Relaxed structures from a DFT study of interstitial O near the interface of ZrO2/SiO2 on Si(001)

They can include metastable forms and reference structures, such as a clean host or a free molecule. Learned potentials proposed many of the starting structures, and made any amorphous part.

A periodic cell (H8O261Si244Zr66, charge -1, net moment 1 μB), relaxed in HSE06:
579
Lattice="10.8885 10.8885 0 -10.8885 10.8885 0 1.0815 -0.3679 38.1182" pbc="T T T"
O -7.842 8.264 -0.001
O -8.015 13.602 0.173
O 2.872 13.595 0.208
Si 1.993 7.047 0.346
O -2.569 8.084 0.258
Si -1.437 9.248 0.297
Si -6.857 14.746 0.286
Si 4.059 14.708 0.31
O -2.498 19.058 0.269
Si -1.338 20.194 0.331
Si 1.599 1.73 0.415
Si 4.125 9.363 0.437
Si 2.063 17.914 0.398
Si -3.695 6.949 0.526
Si -6.757 9.392 0.468
Si 1.634 12.57 0.462
Si -3.586 17.88 0.525
Si -1.696 3.569 0.636
Si -3.371 12.693 0.603
Si 7.537 12.666 0.59
Si -1.67 14.441 0.67
Si 0.253 8.14 1.563
Si -8.048 10.949 1.641
Si 0.299 19.014 1.584
Si 3.019 5.463 1.71
Si 5.672 8.174 1.746
Si -2.41 10.896 1.738
Si 2.863 10.909 1.663
Si 5.699 13.64 1.684
Si -5.207 13.686 1.675
Si -2.573 5.37 1.828
Si -5.242 8.182 1.79
Si 8.516 10.911 1.763
Si -2.524 16.272 1.841
Si 3.063 16.321 1.751
Si 0.117 2.758 1.872
Si 0.135 13.611 1.895
Si -1.092 6.784 3.015
Si -9.324 9.526 3.029
Si 1.539 9.514 3.026
Si 4.3 12.244 3.011
Si -6.603 12.274 2.996
Si -1.056 17.675 3.038
Si 1.573 4.157 3.081
Si 4.356 6.79 3.12
Si -3.845 9.564 3.082
Si 7.058 9.557 3.066
Si 1.586 15.023 3.098
Si -1.08 1.3 3.231
Si -3.949 4.087 3.187
Si -6.53 6.785 3.165
Si -1.097 12.158 3.221
Si -3.944 15 3.176
Si -7.954 8.181 4.422
Si -2.469 8.154 4.397
Si 2.931 8.173 4.402
Si -5.251 10.915 4.407
Si 5.656 10.896 4.414
Si -7.948 13.628 4.397
Si 2.953 13.608 4.407
Si -2.46 19.043 4.395
Si -2.522 2.703 4.474
Si 0.224 5.48 4.46
Si -10.611 10.826 4.52
Si 0.267 10.816 4.523
Si -2.527 13.588 4.456
Si -5.237 16.352 4.548
Si 0.244 16.358 4.475
Si -5.227 5.449 4.567
Si -1.141 4.088 5.803
Si 4.265 4.077 5.823
Si -3.816 6.824 5.831
Si 1.583 6.832 5.799
Si -6.585 9.539 5.791
Si -1.139 9.482 5.825
Si 4.3 9.528 5.783
Si -3.895 12.246 5.803
Si 1.618 12.244 5.811
Si 7 12.238 5.81
Si -9.266 12.254 5.81
Si -1.142 14.967 5.797
Si 4.268 14.954 5.834
Si -3.82 17.715 5.821
Si 1.588 17.722 5.813
Si -1.135 20.378 5.821
Si -2.515 10.876 7.137
Si 8.38 10.874 7.144
Si 0.227 2.719 7.158
Si -2.482 5.441 7.196
Si 2.921 5.462 7.16
Si 0.222 8.144 7.191
Si -5.212 8.182 7.164
Si 5.674 8.179 7.162
Si -7.925 10.9 7.187
Si 2.964 10.891 7.184
Si -5.241 13.611 7.163
Si 0.225 13.603 7.157
Si 5.652 13.603 7.17
Si -2.487 16.326 7.184
Si 2.927 16.348 7.167
Si 0.219 19.036 7.192
Si -1.16 1.354 8.504
Si -3.877 4.072 8.527
Si 1.572 4.105 8.517
Si -6.58 6.801 8.519
Si 4.305 6.8 8.516
Si -9.307 9.522 8.525
Si -3.849 9.538 8.53
Si 1.582 9.517 8.525
Si 7.038 9.536 8.528
Si -1.162 12.239 8.501
Si -3.88 14.962 8.522
Si 1.571 14.992 8.516
Si -1.131 6.797 8.567
Si -6.564 12.261 8.551
Si 4.323 12.254 8.551
Si -1.137 17.685 8.56
Si 2.961 2.775 9.867
Si -5.23 5.436 9.891
Si 0.22 5.43 9.916
Si 5.656 5.435 9.889
Si -7.927 8.172 9.885
Si -2.512 8.167 9.908
Si 2.962 8.17 9.887
Si 8.374 8.166 9.906
Si -5.186 10.903 9.896
Si 0.177 10.857 9.855
Si 5.703 10.9 9.898
Si 11.067 10.859 9.858
Si -2.532 13.586 9.88
Si 8.359 13.586 9.885
Si 2.961 13.661 9.865
Si 0.217 16.319 9.91
Si 1.568 1.371 11.104
Si 1.567 12.258 11.101
Si -1.195 4.075 11.229
Si 1.594 6.81 11.248
Si 6.994 6.806 11.247
Si -6.525 9.526 11.227
Si 4.363 9.523 11.228
Si -1.197 14.964 11.223
Si 1.592 17.699 11.243
Si 4.322 4.097 11.301
Si -3.892 6.806 11.25
Si -1.174 9.529 11.294
Si 9.713 9.529 11.291
Si -3.855 12.238 11.315
Si 7.033 12.237 11.316
Si 4.323 14.984 11.299
Si -7.914 10.965 12.433
Si 2.973 10.964 12.43
Si 0.179 2.644 12.468
Si 0.177 13.532 12.462
Si -2.546 5.452 12.608
Si 2.971 5.506 12.64
Si 0.225 8.161 12.608
Si -2.546 16.341 12.602
Si 2.97 16.396 12.634
Si 0.225 19.051 12.604
Si -5.201 8.171 12.662
Si 5.687 8.168 12.664
Si -2.553 10.84 12.726
Si 8.336 10.839 12.726
Si -5.207 13.609 12.688
Si 5.682 13.609 12.689
Si 1.535 4.035 13.742
Si 1.533 14.924 13.735
Si -9.217 9.595 13.77
Si 1.672 9.595 13.769
Si -1.155 6.807 13.963
Si -6.608 12.197 13.962
Si -1.103 12.204 13.958
Si 4.28 12.196 13.959
Si 9.785 12.202 13.96
Si -1.156 17.697 13.957
Si -6.633 6.915 14.079
Si 4.257 6.913 14.084
Si -3.874 15.004 14.055
Si 7.013 15.001 14.062
Si -3.88 9.469 14.18
Si 7.009 9.468 14.18
Si 2.621 2.511 15.107
Si 0.043 5.168 15.1
Si 2.62 13.401 15.1
Si 0.046 16.059 15.094
Si 0.562 0.173 15.189
Si -2.167 2.953 15.23
Si -7.609 8.771 15.249
Si 3.282 8.772 15.248
Si 0.563 11.062 15.186
Si -2.166 13.848 15.223
Si -5.787 10.394 15.258
Si 5.102 10.395 15.257
Si -5.036 5.761 15.352
Si 5.857 5.757 15.354
Si -2.644 7.837 15.502
Si 8.246 7.836 15.499
O 1.564 1.382 15.625
O 1.563 12.272 15.622
O -1.05 4.071 15.694
O -1.048 14.964 15.689
O -3.824 6.757 15.796
O 7.067 6.755 15.796
H 0.824 5.791 16.19
H 0.828 16.682 16.183
O 3.03 14.21 16.445
O 3.031 3.314 16.456
O 0.32 10.242 16.585
O -2.724 13.09 16.557
O 8.171 13.077 16.565
O 0.32 21.131 16.588
O 2.499 8.658 16.715
H -5.505 10.819 16.659
H 5.384 10.822 16.657
O 2.497 19.546 16.717
O 5.131 5.389 16.762
O 5.117 16.296 16.761
O -1.979 8.097 16.988
O -1.974 18.985 16.982
Si 1.292 9.365 17.565
Si 1.292 20.255 17.569
O 6.471 14.446 17.927
Si 2.57 3.388 18.006
O -0.857 5.932 18.039
Si 2.571 14.276 17.996
O -4.425 14.425 17.961
O -0.85 16.822 18.036
O 1.057 4.004 18.127
Si -3.029 13.613 18.059
Si 7.853 13.616 18.06
O 1.059 14.893 18.124
Si 5.31 4.644 18.178
Si -1.1 7.521 18.239
O 0.342 8.252 18.246
Si 5.306 15.538 18.168
Si -1.1 18.41 18.238
O 0.34 19.145 18.253
O -1.674 3.496 18.528
O -1.671 14.388 18.524
O -8.258 12.803 18.633
O 2.633 12.798 18.613
O 3.817 4.211 18.667
Si -0.399 4.513 18.697
O -8.918 10.271 18.722
O 1.964 10.27 18.721
O 3.818 15.093 18.661
Si -0.395 15.404 18.696
O -3.402 12.397 19.026
O 7.447 12.423 19.044
O -4.968 5.567 19.348
O 5.929 5.571 19.349
Si -8.846 11.647 19.581
Si 2.043 11.65 19.569
O -1.864 7.778 19.67
O -1.876 18.657 19.663
O 0.534 1.23 19.961
O -4.257 10.112 20.042
O 6.61 10.118 20.049
O 0.538 12.132 19.951
O -0.194 4.747 20.269
Si -3.368 11.455 20.327
Si 7.5 11.46 20.331
O -0.19 15.636 20.269
O -1.783 11.143 20.542
O 9.088 11.146 20.517
Si -4.54 5.207 20.872
O -7.973 11.478 20.921
O 2.92 11.485 20.908
Si -4.526 16.102 20.873
Si -0.532 1.022 21.133
O -3.094 4.559 21.144
Si -0.512 11.919 21.139
O -3.084 15.446 21.145
Si -1.707 8.011 21.276
Si -1.706 18.898 21.267
Zr -4.937 8.829 21.367
Zr 5.949 8.832 21.385
O -5.626 15.074 21.506
O 5.257 15.06 21.508
O -4.558 6.677 21.568
O 6.349 6.681 21.571
O -0.52 19.84 21.635
O -0.542 8.967 21.673
O -3.843 12.124 21.708
O 7.042 12.116 21.725
O 3.222 5.777 21.753
O 3.236 16.661 21.754
O -0.886 2.415 21.944
Zr -1.199 4.471 21.888
O 4.104 8.244 21.893
Zr -1.188 15.367 21.893
O -6.777 8.247 21.956
O -0.871 13.31 21.951
O -1.594 6.602 22.117
O -3.059 8.589 22.069
O 7.844 8.595 22.074
O -1.589 17.492 22.118
O 2.844 3.168 22.236
O 1.523 7.703 22.249
O 2.834 14.05 22.231
O 1.525 18.573 22.25
Si 3.876 4.393 22.274
Si 3.87 15.268 22.278
O 0.158 11.186 22.421
O 10.993 11.165 22.424
Si 2.997 7.211 22.452
Si 2.996 18.083 22.468
O -5.533 10.301 22.652
O 5.348 10.298 22.678
Zr -7.763 11.932 22.845
Zr 3.122 11.934 22.83
O 0.365 4.816 23.216
Zr 0.672 9.242 23.216
O 0.374 15.692 23.238
Zr 0.664 20.116 23.206
Zr -3.334 6.652 23.399
O -8.336 9.966 23.358
O 2.573 9.973 23.369
Zr -3.323 17.552 23.405
Zr -4.326 11.768 23.611
Zr 6.556 11.765 23.63
O 4.85 12.836 23.68
O -6.019 12.85 23.669
O 1.566 1.827 23.785
O 1.592 12.718 23.828
O 3.835 4.623 23.923
O -4.444 5.037 23.929
O 3.834 15.493 23.929
O -4.438 15.939 23.926
O -2.06 4.893 24.008
O -2.053 15.783 24.013
Zr -0.487 1.545 24.05
O 3.335 7.245 24.117
O -5.027 7.637 24.127
O 5.864 7.65 24.121
Zr -0.47 12.449 24.058
O -2.493 12.907 24.089
O 8.386 12.905 24.093
O 3.327 18.105 24.131
Zr 1.827 3.843 24.229
Zr -6.476 9.22 24.222
Zr 4.408 9.238 24.263
Zr 1.834 14.729 24.265
Zr -0.491 6.043 24.818
O 0.547 7.853 24.774
O -0.267 10.643 24.845
O 10.609 10.626 24.847
Zr -0.488 16.921 24.842
O 0.553 18.725 24.77
O -2.19 7.467 24.856
O -2.181 18.347 24.877
O -4.683 10.18 24.976
O 6.215 10.179 25.001
Zr 5.014 5.958 25.086
Zr -3.4 14.532 25.136
Zr 7.485 14.528 25.143
Zr 5.012 16.837 25.094
O -7.202 11.22 25.155
O 3.695 11.206 25.209
O 0.087 3.084 25.332
O 0.096 13.973 25.364
O 1.352 5.495 25.535
O -4.327 12.591 25.62
O 6.551 12.597 25.626
O 1.36 16.38 25.56
Zr -6.371 13.102 25.819
Zr 4.512 13.091 25.836
O 2.69 3.019 25.944
O 2.694 13.926 26.006
O -5.323 14.919 26.032
O 5.568 14.92 26.046
Zr 2.11 7.326 26.134
O -7.202 8.777 26.121
Zr 2.124 18.21 26.132
O 3.685 8.771 26.154
O -4.209 6.287 26.435
O 6.684 6.279 26.435
O 3.72 6.036 26.606
O -2.313 9.796 26.612
O 8.579 9.77 26.644
O 3.74 16.928 26.63
O -1.134 6.02 26.69
O -1.125 16.893 26.713
Zr -2.612 7.611 26.871
Zr 8.28 7.59 26.893
Zr -0.394 10.439 26.924
Zr 10.494 10.434 26.918
Zr 6.778 10.646 26.896
Zr -4.104 10.683 26.859
O 1.446 0.79 26.976
O -2.916 3.77 27.038
O 1.262 9.147 27.005
Zr -7.885 10.477 27.014
O 1.457 11.689 27.006
O -2.919 14.648 27.029
O 1.258 20.022 26.995
Zr 2.999 10.469 27.068
Zr 0.911 2.734 27.235
O -0.971 12.372 27.175
O 9.907 12.363 27.158
Zr 0.917 13.628 27.283
O -6.199 11.777 27.437
O 4.695 11.793 27.471
O 6.471 8.816 27.686
O -4.416 8.857 27.682
Zr -4.407 4.93 28.012
Zr -4.407 15.805 28.012
O -0.938 7.975 28.102
O -0.923 18.825 28.141
O 1.864 6.877 28.168
O 1.892 17.769 28.18
O -0.51 3.942 28.313
O -3.659 12.049 28.307
O 7.254 12.041 28.295
O 2.261 3.719 28.386
O -0.523 14.833 28.357
Zr 8.878 13.395 28.549
O 2.229 14.663 28.469
Zr 3.333 5.46 28.604
Zr -2.025 13.387 28.56
O -5.991 14.554 28.569
O 4.894 14.569 28.581
Zr 3.349 16.362 28.641
O -2.888 6.217 28.66
O -2.883 17.083 28.673
Zr -0.956 5.893 28.862
Zr -0.946 16.782 28.899
O -5.694 6.411 28.976
O 5.183 6.375 28.961
O -8.092 9.684 28.977
O 2.75 9.699 29.039
O 10.601 10.328 29.016
O -0.292 10.363 29.003
Zr 0.797 8.536 29.131
Zr 0.83 19.41 29.116
Zr 5.588 12.775 29.342
Zr -5.325 12.77 29.358
O 0.834 1.876 29.492
Zr -5.129 8.358 29.526
O 0.887 12.777 29.538
O 7.267 14.347 29.549
Zr 5.805 8.299 29.562
O -3.606 14.388 29.561
O -5.515 10.523 29.803
O 5.419 10.482 29.771
O -7.214 12.402 29.998
O 3.727 12.401 30.049
O 0.101 6.974 30.234
Zr 2.276 2.974 30.332
O 0.182 17.854 30.257
O 2.692 5.091 30.424
O 9.201 12.733 30.432
O -1.663 12.764 30.429
Zr 2.338 13.851 30.378
O 7.479 8.286 30.476
O 2.903 15.995 30.53
O -3.543 8.295 30.562
Zr 3.645 10.331 30.689
Zr -7.331 10.377 30.657
Zr 10.866 11.384 30.741
Zr -0.019 11.384 30.76
O -1.421 4.626 30.892
O -6.473 8.511 31.044
O 4.455 8.473 31.035
O 0.822 9.389 31.035
O -1.366 15.553 31.011
O 0.986 20.277 31.017
O -5.099 13.424 31.397
O 5.833 13.383 31.419
Zr 7.879 14.127 31.57
Zr -3.03 14.199 31.58
O 1.924 0.873 31.761
O 0.954 3.674 31.787
O 1.936 11.742 31.801
O 1.067 14.614 31.848
Si 7.806 8.461 32.047
Si -0.389 4.501 32.116
Si -3.219 8.457 32.137
O 3.414 3.394 32.18
Si -0.293 15.42 32.203
O -3.82 4.941 32.275
Zr 0.225 7.925 32.349
O 3.513 14.276 32.251
Zr 0.372 18.821 32.346
O -1.593 18.879 32.331
O 4.355 5.988 32.379
O -1.787 7.862 32.404
O -1.049 11.001 32.449
O -3.872 15.802 32.383
O 2.467 18.124 32.446
Zr 2.393 5.247 32.55
O 2.234 7.298 32.452
O 7.503 9.991 32.454
O 9.909 11.025 32.473
O -3.472 9.992 32.563
Zr 2.558 16.094 32.648
O 0.222 5.839 32.743
Si -6.136 13.547 32.657
Si 4.82 13.468 32.698
O 3.242 9.805 32.812
O 7.812 12.61 32.832
O -3.082 12.655 32.803
O 0.381 16.759 32.798
O -4.422 7.609 32.938
O 6.702 7.571 32.855
O -7.69 9.867 32.873
O -6.667 12.05 33.042
Zr -6.757 8.004 33.126
Si -2.504 11.189 33.116
Si 8.429 11.155 33.105
Si -8.162 11.395 33.15
O 4.255 11.991 33.06
O 4.731 16.83 33.107
Zr 4.056 7.801 33.187
Si 2.761 11.303 33.157
O -1.156 3.607 33.269
Si -4.523 5.949 33.28
O -1.015 14.533 33.377
Si 6.649 6.032 33.479
O -5.531 14.228 34.003
O 5.435 14.164 34.044
O 5.223 6.214 34.243
O 0.196 8.745 34.156
O 0.464 19.679 34.152
O 1.913 0.822 34.478
O 2.382 5.27 34.529
O 1.987 11.568 34.52
O 2.478 16.15 34.615
O -3.11 16.734 34.609
O -3.751 5.855 34.712
O 8.295 10.946 34.728
O -2.602 11.062 34.744
Si -0.917 3.455 34.916
O 3.19 7.736 34.996
Si -0.763 14.333 35.004
O 3.612 18.506 35.011
O 0.611 2.913 35.279
O 0.711 13.666 35.33
O 3.474 2.561 35.541
O -1.311 4.911 35.488
O -1.72 7.481 35.476
O 8.817 13.379 35.466
O -2.037 13.492 35.518
Si -5.794 13.739 35.538
Si 1.948 1.978 35.623
Si 2.339 6.491 35.588
Si -0.214 8.131 35.575
O 3.533 13.341 35.559
Si 5.145 13.631 35.57
O -1.344 18.401 35.558
Si 0.097 19.145 35.62
Si -2.457 6.059 35.683
O 6.24 12.422 35.716
O -4.652 12.563 35.697
Si 2.024 12.721 35.661
O -0.889 15.803 35.66
Si 2.616 17.377 35.651
Si 7.851 12.108 35.755
Si -3.044 12.234 35.76
Si -2.031 16.964 35.752
O 0.807 6.932 35.92
O 1.196 18.045 36.027
O -0.121 9.204 36.826
O 5.464 14.63 36.826
O -5.479 14.721 36.812
O 0.066 20.207 36.88
O 1.87 1.275 37.088
O 2.806 5.931 37.054
O 1.941 12.034 37.129
O 3.023 16.751 37.1
O -3.06 5.981 37.193
O -2.822 16.888 37.171
O -2.733 11.733 37.259
O 8.191 11.653 37.261
H -0.137 3.638 37.428
H -5.016 9.592 37.381
H 5.841 9.589 37.351
H -0.073 14.472 37.469
O 4.12 7.87 38.083
